DFT results

1. m-hafnium dioxide, ruthenium interstitial, total spin moment of 1 μB in the +3 charge state and 2 μB in the +2 charge state: r2SCAN (remark: a lower electronic state was found; the spin is unsure; such values missed their lab check) relaxation energy (charge +3, from the geometry of charge +2) 1.17 eV, Huang Rhys factor (charge +3, from the geometry of charge +2) 34, effective phonon energy (charge +3, along the +3/+2 configuration coordinate) 29 meV, relaxation energy (charge +2, from the geometry of charge +3) 1.99 eV, Huang Rhys factor (charge +2, from the geometry of charge +3) 50, effective phonon energy (charge +2, along the +3/+2 configuration coordinate) 37 meV
2. single F-for-O substitution in an amorphous oxide with cation composition In:Ga:Zn = 1:4:1, at the oxygen site whose three bonds to gallium measured 1.81, 1.93 and 1.94 Å before defect formation: HISS (remark: a learned potential made the glass; not checked against measurements; one site in one model; the ion has left its site, so it's more like an interstitial near a neutral vacancy) transition level below conduction band (+1/-1) -0.15 eV
3. gas-phase reaction Al(NEtMe)3 + H2O → Al(NEtMe)2(OH) + HNEtMe: ωB97M-V//PBE0-D3(BJ) (remark: not checked against measurements) reaction enthalpy at 298 K -53.6 kJ/mol, Gibbs energy of reaction at 298 K and 1 bar -65 kJ/mol, Gibbs energy of reaction at 500 K and 1 bar -74 kJ/mol, Gibbs energy of reaction at 700 K and 1 bar -84 kJ/mol
4. conversion of adsorbed CH3NC(CH3)NCH2 and adsorbed oxygen into adsorbed CH3NC(CH3)NCH and adsorbed OH on Ni(111): harmonic transition-state theory on r²SCAN+rVV10//rev-vdW-DF2 (remark: the same calculation in rev-vdW-DF2 missed its lab check on barriers) log10 of the forward rate constant in s⁻¹ (200 °C, per site at unit coverages) 2.0, log10 of the forward rate constant in s⁻¹ (300 °C, per site at unit coverages) 4.0, log10 of the forward rate constant in s⁻¹ (400 °C, per site at unit coverages) 5.5, log10 of the backward rate constant in s⁻¹ (300 °C, per site at unit coverages) 3.4
5. α-aluminium oxide, oxygen-site selenium, charge 0, atom: O with 4 Al at 1.82 to 2.13 Å, 2.7 Å from the defect: PBEsol ΔSCF on r²SCAN geometries (remark: such values missed their lab check) core-level O 1s binding-energy shift (relative to the perfect crystal) -0.44 eV
6. rhodium interstitial in hydrogenated silicon nitride glass (SiN:H), 20 at.% hydrogen, charge state q = +3, electron chemical potential at midgap, average over the cells' most stable sites: PBEsol on r²SCAN geometries (remark: not checked against measurements; the glass is a bond-switching model; the glass settled further in some cells; the guest binds to a flaw of the glass in some cells) solution energy (against bulk Rh) 5.89 eV, solution energy (against a free Rh atom) -0.79 eV
7. the reaction Ir(CH2CHCH2)(CH2CCH2)* → Ir(CH2CHCH2)* + CH2CCH2* on Si-terminated IrSi(011) (axes b < a < c): harmonic transition-state theory on RPBE//rev-vdW-DF2 log10 of the forward rate constant in s⁻¹ (200 °C) 5.2, log10 of the forward rate constant in s⁻¹ (300 °C) 6.5, log10 of the forward rate constant in s⁻¹ (400 °C) 7.5, log10 of the backward rate constant in s⁻¹ (300 °C, per site at unit coverages) 8.0
8. amorphous InGaZnO4 (cooled at 270 K/ps), 18 O atoms (those within 4 Å of the defect) at an O vacancy holding two H (charge 0; as two H on metals; the missing O was bonded to 2 Ga and 1 Zn; nearest metals Zn at 1.8 Å, Ga at 2.0 Å, Ga at 2.2 Å, In at 3.6 Å and Zn at 3.7 Å): r2SCAN (remark: not checked against measurements; a learned potential made the glass; includes a lasting rearrangement of the glass) mean initial-state O 1s binding-energy shift (relative to the same atoms without the defect) -0.13 eV
9. amorphous mixed oxide of indium, gallium and zinc in the atomic proportions 4:1:1, O atom (bonded to 3 In and 1 Zn; 3.77 Å from the defect) at interstitial H (charge -1; as a hydroxyl; nearest metals In at 2.6 Å, In at 2.6 Å, Zn at 2.7 Å, In at 2.8 Å and In at 2.8 Å): HSE06 on r²SCAN geometries (remark: such values missed their lab check; a learned potential made the glass; metals trap two of the electrons, and in HSE06 such forms are almost never as stable as charge +1) quadrupole coupling C_Q of ¹⁷O 2.86 MHz
10. Ti2N (P42/mnm), Ni migration by the vacancy mechanism, on Ti's site, paired with a vacancy of Ti: r2SCAN (remark: not checked against measurements) solute-vacancy binding energy (positive if they attract) 0.54 eV
11. Si(100)-(2×1), with one H on each dimer atom, reaction Si-H* + Hf(NEtMe)4 → Si-Hf(NEtMe)3* + HNEtMe (ligand exchange on a hydrogen-ended surface), 1.18 nm² cell: RPBE//r²SCAN+rVV10 (remark: not checked against measurements; a lower path may exist; crowded by its periodic images) activation barrier (from the adsorbed state) 0.54 eV, transition-state energy (relative to the separated reactants) 1.21 eV, reverse barrier (from the adsorbed products) -0.41 eV
12. amorphous Si2N2O, reaction Si-O + HCl → Si-Cl + H-O of one molecule with one Si-O bond, at one 1.6 Å bond picked as typical, with the attacked Si bonded to 3 O and 1 N, and the leaving O to 2 Si at an angle of 145° to the bond, at the transition state: r²SCAN+rVV10 (remark: a learned potential made the glass; other bonds change too; the attacked bond doesn't fully break) Bader charge of the attacked Si 3.22 e, Bader charge of the leaving O -1.50 e, Bader charge of the molecule's Cl -0.77 e, Bader charge of the transferred H 0.61 e
13. formation of neutral [TaO(OH)3(H2O)2] and H⁺ from the [Ta(OH)4(H2O)2]⁺ cation in water: ωB97M-V/C-PCM//B3LYP-D4 with no outer waters and a literature proton hydration energy (remark: the same calculation in ωB97M-V/SMD missed its lab check) pKa at 25 °C 0.8
14. *CH3CCHC(CH2)O → *CH3CCHCCH2 + *O on NiSi2(111) (Si-terminated): optB88-vdW//rev-vdW-DF2 (remark: the same calculation in rev-vdW-DF2 missed its lab check; the barrier may be too low, as DFT didn't follow the whole path) activation barrier from the adsorbed reactant 0.82 eV
15. tetragonal (P42/nmc) Hf0.5Zr0.5O2 co-doped with 6.25 at.% Lu and 6.25 at.% Ta (cation basis), unstressed, disorder represented by a single Hf14Zr14Lu2Ta2O64 quasirandom cell: LDA (remark: the same calculation in r2SCAN+rVV10 missed its lab check; linear only in small fields) mean static permittivity (at fixed strain) 55.1, lowest principal static permittivity (at fixed strain) 22.5, middle principal static permittivity (at fixed strain) 64.0, highest principal static permittivity (at fixed strain) 78.6
16. hydrogenated amorphous silicon carbon nitride (SiCN:H) with 39 at.% H (model composition Si36N22C28H54), reaction Si-N + H2O → Si-OH + H-N of one molecule with one Si-N bond, at one 1.77 Å bond picked as typical, with the attacked Si bonded to 1 N and 3 C, and the leaving N to 3 Si at angles of 113° and 119° to the bond, in the product: r²SCAN+rVV10 (remark: the glass is a bond-switching model) distance from the attacked Si to the leaving N 3.54 Å, distance from the attacked Si to the molecule's O 1.63 Å, distance from the molecule's O to the transferred H 3.05 Å, distance from the leaving N to the transferred H 1.02 Å
17. gas-phase dissociation SeCl(NHMe) → SeCl + NHMe: r²SCAN-D4//ωB97X-D3(BJ) (remark: not checked against measurements) bond dissociation energy at 0 K 2.36 eV
18. cyclo[CCHCHCHCH] adsorbed on Si-terminated CoSi2(111) precovered with 2.0 Co(Cp) per nm², A = 1.49 nm²: optB88-vdW//rev-vdW-DF2 (remark: the same calculation in rev-vdW-DF2 missed its lab check on clean surfaces) formation energy (against CH4(g) and H2(g)) 5.65 eV
19. amorphous mixed oxide of indium, gallium and zinc in the atomic proportions 3:1:2, O atom (bonded to 2 In and 1 Ga at 1.86 to 2.23 Å), undefected host, quenched structure no. 2: r²SCAN with semicore states (remark: such values missed their lab check; a learned potential made the glass) quadrupole coupling C_Q of ¹⁷O 6.78 MHz
20. a-InGaO (In:Ga = 1:1), O atom (bonded to 4 In and 1 Ga; 2.96 Å from the defect) at interstitial H (charge -1; as H on metal; nearest metals Ga at 1.6 Å, In at 1.8 Å, Ga at 3.3 Å, In at 3.3 Å and In at 3.5 Å): r2SCAN (remark: such values missed their lab check; a learned potential made the glass; usually not the lowest form at this charge; includes a lasting rearrangement of the glass; the sign means little, as η is near 1) quadrupole coupling C_Q of ¹⁷O 1.90 MHz, field-gradient asymmetry η 0.96
21. free pair of neutral mercury atoms, for the lowest-energy unrestricted determinant found: scalar-relativistic r²SCAN net number of unpaired spins (1.8 Å apart) 0.00, net number of unpaired spins (2 Å apart) 0.00, net number of unpaired spins (2.2 Å apart) 0.00, net number of unpaired spins (2.4 Å apart) 0.00, net number of unpaired spins (2.6 Å apart) 0.00, net number of unpaired spins (2.8 Å apart) 0.00
22. borophosphosilicate glass with a 3:2:14 molar ratio of boron to phosphorus to silicon (model composition Si28B6P4O75), one Ar atom, at one cell's bottleneck, in a ring of 5 Si, 1 B, 1 P and 7 O atoms, centred 2.24 Å from the nearest atom of the undisturbed glass, closest contact Ar to B 2.65 Å: rev-vdW-DF2 on r²SCAN+rVV10 geometries (remark: not checked against measurements; the glass is a bond-switching model) barrier to permeation (highest point of the easiest path through the glass, relative to the free gas) 0.95 eV, barrier to diffusion (highest point of the easiest path through the glass, relative to the lowest site) 1.12 eV
23. unsupported (100) nanosheet comprising 8 cationic layers of orthorhombic Pca21-ZrO2, polar axis: c, adsorbates: none: PBEsol on r²SCAN+rVV10 geometries (remark: not checked against measurements) surface energy (mean of both faces) 1.5 J/m², energy relative to the bulk monoclinic (P21/c) phase 346.1 meV per cation, energy of the crystal that it was cut from relative to the bulk monoclinic (P21/c) phase 52.3 meV per cation, magnitude of the difference between its faces' vacuum levels 0.00 eV
24. BH2OC(CF3)(CHC(CF3)(O))(ads) → BHOC(CF3)(CHC(CF3)(O))(ads) + H(ads) on Ir(111): harmonic transition-state theory on rev-vdW-DF2 (remark: this method missed its lab check on barriers; a bond is so stretched that an adsorbate may be little more than its pieces; the saddle has no imaginary mode on a rigid slab; the barrier may be too low, as DFT didn't follow the whole path; the barrier may be far too high, as the path may not begin at the reactant's lowest pose) log10 of the forward rate constant in s⁻¹ (200 °C) 9.3, log10 of the forward rate constant in s⁻¹ (300 °C) 9.9, log10 of the forward rate constant in s⁻¹ (400 °C) 10.3
25. gas-phase bond fission of PHF2 yielding PF2 + H: CCSD(T)//ωB97X-D3(BJ) (remark: not checked against measurements) bond dissociation energy at 0 K 3.18 eV
26. alpha-cristobalite SiO2 (101) surface carrying 4.9 × 10¹⁴ single silanols/cm², band of the antisymmetric Si-Cl stretch of Cl bonded to Si (mixed with the skeletal bend at Si bonded to C, two Cl and O; one mode per cell) at the reacting site after the step O-H* + Si(nPr)Cl3 → O-Si(nPr)Cl2* + HCl, simulation cell of 1.6 nm²: PBEsol (remark: not checked against measurements; the product may have lower forms; rough, from few k-points) infrared intensity (per cell, summed over both in-plane directions) 220 km/mol
27. TiN(111) with a mixed O/OH termination (O:OH = 2:1) filling all sites of the next N layer, Al atom (bonded to 2 C and Cl, and to O of the surface) of intact adsorbed AlMe2Cl, adsorbed at a surface density of 1.08 × 10¹⁴ per cm²: PBEsol ΔSCF on r²SCAN+rVV10 geometries (remark: not checked against measurements; an idealized termination) core-level Al 2p3/2 binding-energy shift (relative to Al bonded to 2 C and Cl in gaseous AlMe2Cl, after adding the adsorbate-free surface's work function) -3.38 eV
28. pristine AlN (10-10) facet, surface Al atom (bonded to 3 N, and to Ru of the adsorbate; 0.2 Å below the adsorbate-free surface's top heavy atom; one of 2 alike) beside intact adsorbed RuCp2, adsorbed at a surface density of 1.08 × 10¹⁴ per cm²: r²SCAN on r²SCAN+rVV10 geometries (remark: partly dissociated, with a bond stretched by over 18%) Bader charge of Al (ground state) 2.37 e, Bader charge of Al (with the core hole, counting its charge) 2.48 e
29. B-Nb2O5 (C2/c), Ge on Nb's site: r2SCAN Bader charge of the Ge atom (defect charge +1) 2.57 e, Bader charge of the Ge atom (defect charge 0) 2.60 e, Bader charge of the Ge atom (defect charge -1) 2.58 e
30. Pt(111) with its terrace covered by 8.4 F per nm², etch step *PtF3 + *F → PtF4(g) (the Pt is an adatom, and takes F from the terrace), cell area 1.07 nm²: transition-state theory on r²SCAN+rVV10 (remark: not checked against measurements; a higher saddle may lie on the way; its electronic state is in doubt; the products lie above the transition state) log10 of the rate constant of crossing the barrier in s⁻¹ (25 °C) 2.6, log10 of the rate constant of crossing the barrier in s⁻¹ (250 °C) 6.8, log10 of the rate constant of crossing the barrier in s⁻¹ (600 °C) 9.0
31. amorphous In2O3, O atom (neighbours In at 2.10 Å (which has 6 O), In at 2.12 Å (6 O), In at 2.17 Å (6 O), In at 2.21 Å (5 O)), defect-free, quenched sample 1, 1 eV broadening, energy scale calibrated to ZnO's measured peak: r²SCAN with a full core hole (remark: not checked against measurements; a learned potential made the glass) peak cross-section of the O K-edge absorption (1st of 2 peaks) 1.19 Mb, peak cross-section of the O K-edge absorption (2nd of 2 peaks) 0.79 Mb
32. gaseous tBuCHO, name: 2,2-dimethylpropanal: binary-encounter-Bethe (BEB) theory on Hartree-Fock orbitals with an ωB97M-V threshold (remark: not checked against measurements) total electron-impact ionization cross section at 10 eV 0.0339 Å², total electron-impact ionization cross section at 12 eV 0.247 Å², total electron-impact ionization cross section at 15 eV 0.929 Å², total electron-impact ionization cross section at 20 eV 3.60 Å², total electron-impact ionization cross section at 30 eV 8.09 Å², total electron-impact ionization cross section at 50 eV 12.2 Å²